DFT results

With DFT (LDA), we obtain for TaO (R-3m, #166) (at 4 GPa) a near-Fermi-level density of states (DOS, window half-width ≈ 0.2 eV) of 0.404 states/eV per atom and a mean carrier speed at the Fermi energy of 8.200 10⁵ m/s.